First-principles data

Crystal, Symmetry, Method, Cell volume per atom [Å³/atom]
Ge2SSe, Pmn21, rev-vdW-DF2, 22